GaN, iron–nitrogen complex (Fe_Ga–N_i), charge +1, spin 5/2, about C1 symmetry, nucleus: N with 1 N at 1.25 Å, 1 Fe at 1.90 Å and 1 Ga at 1.91 Å, part of the defect, 1.9 Å from the atom with the most spin | DD-PBE0 on HSE06 geometries (remark: a state with opposed spins is lower; not HSE06's ground state; the sign means little, as η is near 1) | C_Q(¹⁴N) 1.28 MHz
AlN, lithium–titanium complex (Li_Al–Ti_Al), charge 0, spin 1/2, about Cs symmetry, nucleus: N with 3 Al at 1.89 Å and 1 Li at 2.34 Å, with the most spin | r2SCAN on HSE06 geometries | C_Q(¹⁴N) 4.98 MHz | spin density integrated over the atom's Voronoi cell 0.683 electrons
C-type Y2O3, nitrogen–nitrogen complex (N_O–N_O), charge +3, spin 1/2, about C1 symmetry, nucleus: N with 1 N at 1.18 Å and 3 Y at 2.42 to 2.95 Å, part of the defect and with the most spin | r2SCAN on HSE06 geometries | C_Q(¹⁴N) 5.14 MHz | spin density integrated over the atom's Voronoi cell 0.427 electrons
hexagonal La2O3, nitrogen–silicon complex (N_O–Si_La), charge +3, spin 1/2, on the O site with 4 La at a mean 2.39 Å, about C1 symmetry, nucleus: N with 1 O at 1.36 Å, 1 Si at 1.82 Å and 2 La at 2.71 to 3.01 Å, part of the defect and with the most spin | r2SCAN on HSE06 geometries | C_Q(¹⁴N) -5.14 MHz | spin density integrated over the atom's Voronoi cell 0.633 electrons
BN (space group F-43m), O on N's site next to interstitial H, charge +1, spin 1/2, about C3v symmetry, nucleus: N with 4 B at 1.54 to 1.57 Å, 4.54 Å from the atom with the most spin, mean of 3 alike | r2SCAN on HSE06 geometries (remark: this charge is never the stable one) | C_Q(¹⁴N) -0.18 MHz | spin density integrated over the atom's Voronoi cell 0.009 electrons